Simulation summary

rVV10 gives AuInTe<sub>2</sub> [No. 1] (remark: doubtful: the gap is so narrow that the bands may be inverted) a mean electron effective mass of 0.23 m_e. MS-B86bl gives Ag<sub>2</sub>Al<sub>7</sub> [No. 162] (remark: doubtful) a density of states within about 0.2 eV of the Fermi level of 0.304 states/eV per atom.